## Mg2CuAg in Fm-3m
r²SCAN results
electron occupation of the 3d subshell per copper atom: 9.9
normalized first moment of the occupied Cu 3d projected density of states about E_F: -3.02 eV
electron occupation of the 4d subshell per silver atom: 9.9
normalized first moment of the occupied Ag 4d projected density of states about E_F: -5.57 eV